Formula, Space group, Case, Method, Smallest-magnitude principal value of the ¹³C hyperfine tensor [MHz], Middle principal component of the carbon-13 HFC tensor (ordered by magnitude) [MHz], A(¹³C) principal value (largest in magnitude) [MHz], Part of the ¹³C hyperfine constant a_iso due to core-electron spin polarization [MHz]
3C-SiC, F-43m, "Cr on Si's site, 3C polytype, charge 0, spin 1, about Td symmetry, nucleus: C with 4 Si at 1.89 Å, 3.62 Å from the atom with the most spin, mean of 12 alike", HSE06, -0.23, -0.31, 1.18, 0.02
cubic diamond (carbon), -, "gold at a substitutional site, charge -2, spin 1/2, about Cs symmetry, nucleus: C with 4 C at 1.52 to 1.55 Å, 5.35 Å from the atom with the most spin, mean of 2 alike", HSE06, 23.4, 23.7, 29.3, -1.45